Calculated properties

compound; symmetry; theory; computed band gap Eg [eV]
rhombohedral BiLiSe2; R-3m, #166; HSE06 hybrid DFT; 1.57